Calculated properties

| Crystal | System | Theory | Remark | Result |
|---|---|---|---|---|
| amorphous Ga-Zn oxide (Ga:Zn = 1:1) | O atom (bonded to 3 Ga; 3.95 Å from the defect) at interstitial H (charge +1; as a hydroxyl; nearest metals Zn at 2.4 Å, Zn at 2.4 Å, Zn at 2.6 Å, Ga at 2.7 Å and Zn at 2.7 Å) | LAK on r2SCAN geometries | such values missed their lab check; a learned potential made the glass; includes a lasting rearrangement of the glass | C_Q(¹⁷O) 5.93 MHz |
| amorphous ternary oxide containing indium and gallium in a mole ratio of 3 to 1 | In atom (bonded to 6 O; 3.62 Å from the defect) at interstitial H (charge +1; as a hydroxyl; nearest metals In at 2.5 Å, In at 2.7 Å, In at 2.9 Å, In at 3.0 Å and In at 3.1 Å) | r²SCAN | such values missed their lab check, which had only other elements; a learned potential made the glass | quadrupole coupling constant C_Q of ¹¹⁵In 157 MHz; asymmetry parameter of the nuclear quadrupole interaction 0.75 |
| F⁻-induced Si–O bond scission in Si(OSiH3)(CH3)2–OSiH3 (low-k SiCOH cluster model) in aqueous solution | 3 further explicit waters, etchant at 1 mol/L, associative path | B3LYP-D4/C-PCM | this method missed its lab check | free energy rise between the two structures that determine the ωB97M-V barrier (25 °C) 98.6 kJ mol⁻¹ |
| a bilayer of ZrSSe (Se-Zr-S from the bottom) on ZrSSe (S-Zr-Se from the bottom) sliding from AbC AbC to AbC BcA stacking | sites lettered from the bottom, anions in capitals | rev-vdW-DF2 | not checked against measurements | in-plane lattice constant held at the single-layer value 3.713 Å |
| 4H-SiC | silicon-site aluminum neighboring a silicon-on-carbon antisite defect, 4H polytype, charge +1, on the Si site with 4 C at 1.88 to 1.89 Å and the C site with 4 Si at 1.89 Å, atom: C with 3 Si at 1.86 to 1.92 Å and 1 Al at 1.92 Å, 1.9 Å from the defect | HSE06 ΔSCF on r2SCAN geometries | such values missed their lab check | C 1s core-level shift relative to the same site in the perfect crystal 0.09 eV; C 1s core-level binding energy shift relative to the average over C sites in the perfect crystal 0.06 eV |
| hydroxylated (-111) surface of monoclinic ZrO2 with 4.5 bridging OH groups per nm² | surface Zr atom (bonded to 6 O, and to F of the adsorbate; 1.5 Å below the adsorbate-free surface's top heavy atom; one of 2 alike) beside intact adsorbed WF6, coverage 0.75 per nm² | r2SCAN+rVV10 | a bond of the surface opens | distance from Zr to its nearest bonded O neighbour 2.06 Å; longest Zr–O bond length 2.34 Å; surface–adsorbate Zr–F bond length 2.18 Å |
| ZrS2-supported HfSSe layer (Se-Hf-S upward) in AbC AcB registry | sites lettered from the bottom, anions in capitals, strained to a common lattice | optB86b-vdW | not checked against measurements; sensitive to the choice of valence shells | vertical distance between the nearest atomic planes of adjacent layers 3.050 Å |
| bcc W Σ13(510)[001] symmetric tilt GB with Si solute | interstitial, 3.91 solute atoms per nm² | PBEsol with spin–orbit coupling + Landauer transport | the same calculation in r2SCAN missed its lab check on pure metals' clean boundaries; may not be converged | increase in resistance-area product over the clean boundary 0.584 fΩ m²; Sharvin-corrected specific resistance 1.53 fΩ m²; mean electron reflection probability 55.4 %; G/A (Landauer) 0.3630 ×10¹⁵ S/m² |
| HN(CH3)2 on the Al/Ru-terminated (110) surface of RuAl | - | detailed balance with unit sticking on optB88-vdW//rev-vdW-DF2 | the same calculation in rev-vdW-DF2 missed its lab check on binding energies | log10(k_des/s⁻¹) at 200 °C 4.1; log10(k_des/s⁻¹) at 300 °C 6.3; log10(k_des/s⁻¹) at 400 °C 7.8 |
| rutile SnO2 | oxygen-site nitrogen neighboring tin-site tantalum, in its lowest form at each charge | r²SCAN | not checked against measurements | relaxation volume in charge state 0 -0.1 Å3; formation energy sensitivity to equibiaxial tensile strain in the (001) plane for the defect with charge 0, ∂E_form/∂ε -10 meV/%; slope of defect formation energy vs. axial tensile strain, uniaxial stress in the [100] direction, q = 0 -2 meV/% |
| hydroxylated anatase TiO2 (001) facet with 4.7 singly coordinated OH groups per nm² | N atom (in C8H26N4Zr; bonded to 2 C and Zr; one of 2 alike) of reacted Zr(NMe2)4 (turned into C8H26N4Zr (with H2 from the slab, on O)), coverage 0.78 per nm² | PBEsol ΔSCF on r2SCAN+rVV10 geometries | its lab check passed, but had no case like this; the real surface's full reconstruction is left out; other products may be lower | N 1s BE (vs. E_vac of the adsorbate-free surface, one-point calibration to experiment) 403.28 eV |
| the reaction Mo((CH3)3CN)2(N(CH3)2)2* → Mo((CH3)3CN)2(N(CH3)2)* + N(CH3)2* on Mo(110) precovered with 9.1 CO per nm² | 1.75 nm² cell | RPBE//rev-vdW-DF2 | it binds differently on the clean surface; the top lies below the separated reactants or products | coverage-induced shift of the transition-state energy from its clean-surface value, both relative to the gas phase 1.59 eV |
| HfAl2O5 glass | one H2 molecule, at one cell's lowest site, centred 1.88 Å from the nearest atom of the undisturbed glass, closest contact H to O 2.10 Å, at rest | r2SCAN+rVV10 | a learned potential made the glass; for the intact gas, which may also react with the glass | maximum guest harmonic frequency in the frozen-host approximation 4250 cm⁻¹; rigid-host harmonic frequency ω of guest mode 2 (in descending order of frequency) 910 cm⁻¹; rigid-host harmonic frequency ω of guest mode 3 (in descending order of frequency) 770 cm⁻¹; ω_harm of the guest (4th highest mode, fixed host) 570 cm⁻¹; ω_harm of the guest (5th highest mode, fixed host) 440 cm⁻¹; ω_harm of the guest (6th highest mode, fixed host) 360 cm⁻¹ |
| a 6-atom In cluster on bare Ge(100), with buckled dimers (p(2×2)) | lowest form found, unreacted with the surface | rev-vdW-DF2 | the same calculation in r2SCAN+rVV10 missed its lab check; the flat form isn't level | Eb/n relative to isolated adatoms (positive = attractive) 0.13 eV; E_detach (one atom to an isolated adatom) 0.15 eV; per-atom atomisation energy of the adsorbed cluster into gas-phase atoms, leaving the clean slab 2.57 eV; dissociation energy into adsorbed 4-atom and 2-atom clusters 0.13 eV; dissociation energy into adsorbed 3-atom and 3-atom clusters 0.35 eV |
| perovskite KTaO3 with 2 Na for K in 8 formula units | one quasi-random cell, stress-free, space group P4/mmm, pseudocubic axes a ≤ b ≤ c | PBEsol | the same calculation in r2SCAN+rVV10 missed its lab check; the soft mode is very sensitive to the pseudopotentials | soft-mode frequency along the a axis 63 cm⁻¹; soft TO mode frequency for E ∥ b 63 cm⁻¹; soft phonon frequency for polarization along c 54 cm⁻¹; relative weight of the soft mode in the phonon part of the permittivity (E ∥ a) 0.92; fraction of the b-axis ionic permittivity due to the soft mode 0.92; fraction of the c-axis ionic permittivity due to the soft mode 0.90 |
| Si-I | germanium on a lattice site neighboring a nitrogen interstitial defect, net spin 1 μB at charge 0 and 0 μB at charge -1, in a metastable form at charge -1 | HISS | such values missed their lab check | ΔE_rel at q = 0, initial geometry q = -1 0.30 eV; mean number of phonons emitted (Huang–Rhys factor) on relaxing in charge state 0 from the charge -1 geometry 14; effective vibrational quantum ħΩ at charge 0 along the generalized coordinate Q between charge states 0 and -1 21 meV; ΔE_rel at q = -1, initial geometry q = 0 0.17 eV; mean number of phonons emitted (Huang–Rhys factor) on relaxing in charge state -1 from the charge 0 geometry 9.8; effective vibrational quantum ħΩ at charge -1 along the generalized coordinate Q between charge states 0 and -1 17 meV |
| antipolar Pbca phase of ZrO2 with 3.12% cation-site Al and 1.56% anion-site H substitution | stress-free, one quasi-random Zr31AlO63H cell | LDA | not checked against measurements | theoretical energy band gap (counting any defect levels) 3.7 eV |
| AbBcA BaCcB-stacked bilayer Al2Se3 (α-In2Se3 structure) with the tetrahedral sides facing outward | sites lettered from the bottom, anions in capitals | rev-vdW-DF2 with spin-orbit coupling | not checked against measurements | Ev(Γ) vs. top-surface vacuum level -4.792 eV; fraction of the VBM probability density in layer 1 from the bottom 62 %; fraction of the VBM probability density in layer 2 from the bottom 38 %; energy of the conduction band bottom at M with the top-side vacuum level set to zero -3.264 eV; layer-resolved CBM weight (layer 1, numbered bottom to top) 26 %; layer-resolved CBM weight (layer 2, numbered bottom to top) 74 % |
| OH adsorbed on fluorinated hexagonal La2O3(0001), with 15.0 F per nm² | coverage 0.83 per nm², intact | r2SCAN+rVV10 | one of several forms of this termination; the surface is metastable, as it has a lower form; a bond of the surface opens | minimum O-La distance between adsorbate O and surface La 2.49 Å; maximum adsorption-induced O–H bond length change -0.010 Å |
| polar Pca2₁ phase of Hf0.5Zr0.5O2 with 6.25 cat.% Sn | (001) film at -2% biaxial strain, one quasi-random Hf15Zr15Sn2O64 cell, uniform polarization reversal with the polar and spacer layers swapping roles | r2SCAN+rVV10 | not checked against measurements | polarization reversal barrier 67.2 meV per formula unit; ΔE between final and initial polarization states, E_final − E_initial, with dopants kept on their original sites 0.1 meV per formula unit; Ps = ΔP/2 along the c axis 59.4 μC/cm² |
| gas-phase reaction HfCp2Cl2 + cyclo[OSiH2OSiH2OSiH2] → Hf(OSiH2OSiH2OSiH2(cyclo[CHCHCHCHCH]))CpCl2 | second reactant: a molecular model of a siloxane ring of three Si; surface modeled: silica | transition-state theory with Eckart tunneling on PW6B95-D3(BJ)//ωB97X-D3(BJ) | not checked against measurements; another of the model's groups binds in the highest saddle, which may lie too low | log10 of the bimolecular rate constant in cm³/(molecule·s) at 100 °C (high-pressure limit) -35.9; log10 of the bimolecular rate constant in cm³/(molecule·s) at 200 °C (high-pressure limit) -31.7; log10 of the bimolecular rate constant in cm³/(molecule·s) at 300 °C (high-pressure limit) -28.9; log10 of the bimolecular rate constant in cm³/(molecule·s) at 400 °C (high-pressure limit) -27.0 |
| polar orthorhombic (Pca21) Hf0.5Zr0.5O2 with N on 3.12% of the anion sites and compensating vacancies on 1.56% of the O sites | (001) film at -2% biaxial strain, one quasi-random Hf16Zr16O61N2 cell, uniform polarization reversal with oxygen crossing the cation planes, through Pbcm | r2SCAN+rVV10 | this method missed its lab check; real films switch at far lower fields | homogeneous-switching coercive field from the path's steepest slope, forward 19.5 MV/cm; ideal coercive field from the steepest point of the switching energy profile, backward 18.5 MV/cm |
| V_O near the nitrided SiO2/polar-face 4H-SiC interface | 0.4 Å into the amorphous SiO2 from interface 1, the Si face, (0001), of 4H-SiC against nitrided SiO2, total charge 0, reaction: Si-Si + HF → Si-F + H-Si | HSE06 | one path at one site in one model; may include a change elsewhere in the stack; not checked against measurements | EIS − E(site⁰) − E(HF, gas) -0.13 eV; relative energy of the transition state (zero: separated neutral site and HF gas molecule) 0.99 eV; final-state energy relative to the isolated neutral site and gas-phase HF -1.42 eV |
| single-layer CuInP2Se6 with the CuInP2S6 structure | at +4% biaxial strain, relaxed from a polar start, dipole pointing up | LDA | not checked against measurements | E_VBM − E_vac (top side) -5.806 eV; EC − E_vac,top -5.042 eV |